Calculated properties

Within GGA-PBEsol, cesium silver bismuth bromide (Fm-3m, cubic) (+2.4% biaxial strain in the (001) plane) is found to have a mean atomic volume of 36.1 Å3/atom.
Within HSE06+D3(BJ), Ag2TeBr6 (R-3) is found to have a mean atomic volume of 28.1 Å3/atom.
krypton (Im-3m, cubic) was studied in HSEsol (remark: doubtful), where its directional harmonic mean hole mass ⟨1/mh*⟩⁻¹ equals 2.972 m₀.
Ba2Cu2La2S3Se3 (Pm, monoclinic) (+3% biaxial strain in the (001) plane) was studied in HSE06 hybrid DFT, where its longest Cu–X distance (X = first-shell neighbor) equals 2.906 angstrom and its lattice strain perpendicular to the (001) planes equals -1.951 %.